First-principles data

Crystal, Space group, System, Functional, Result
Zr15N16, P-1, -, DFT-PBEsol, net magnetization 0.0 μB/atom
SrNi4O8, R-3m, transition: Néel, "r²SCAN+U fit to orders, Monte Carlo", Néel point from a spin-model fit to magnetic orders 4.0 K
M-type gadolinium tantalate, -, (0 1 0) facet, DFT-r2SCAN, ionisation energy 7.7 eV
trigonal In2 Rh3 Y1, P-3m1, -, DFT-r2SCAN, net magnetization 0.0 μB/atom